| crystal | space group | theory | remark | enthalpy of formation [eV atom⁻¹] |
|---|---|---|---|---|
| K3Hf2ZrTe6 | Cm | DFT-PBEsol | doubtful: it relaxed to a cell whose proportions differ from the given one's by over 8% | -0.9 |
| Ru2V3W | P4/mmm | DFT (r2SCAN) | - | -0.3 |
| CdK2Te4Th | P2/m | DFT-PBEsol | - | -0.9 |
| ClMg2N | R-3m | RPA@r²SCAN | - | -1.4 |
| GeKP | P3m1 | DFT-PBEsol | - | -0.3 |
| MgMn4Zr | F-43m | DFT-PBEsol | - | -0.1 |
| As5Hg4P3 | P1 | AM05 | - | 0.0 |
| Ca2Mg4S5Te | C2/m | DFT (r2SCAN) | - | -1.8 |
| Ga2N2TaTi3 | P3m1 | r²SCAN+SOC | - | -1.2 |
| Al2Rh3Y | P6/mmm | r²SCAN+SOC | - | -0.9 |
| GeNiPdSi | Pmn2_1 | SCAN | doubtful: it includes the strain energy of another functional's geometry | -0.4 |
| CoTi3 | Immm | PET-OMat-S (machine-learned potential) | - | -0.2 |
| Cu4Mg3Zr | Im-3m | DFT-PBEsol | - | 0.0 |
| BrFr2I4P | I4mm | DFT-PBEsol | - | -1.0 |
| Hf2NiAl3 | R-3m | DFT (LDA) | - | -0.5 |
| Ge2SSe2Te | P3m1 | BEEF-vdW | - | -0.1 |